HSE06+D3 run on C20F18 [C2] finished: calculated smallest direct gap = 4.491 eV, hole mass (harmonic mean over directions) = 6.921 m_e